* Zn₂CaSe₃ (Cc): DFT (r2SCAN) shear modulus μ 13 GPa, elastic modulus 36 GPa
* stannite Cu2ZnGeS4 (I-42m), pair: Cu Zn: a learned potential, in random cells that it relaxed and DFT didn't ordering energy from a machine-learning potential, with cells relaxed by the potential rather than by DFT 16 meV atom⁻¹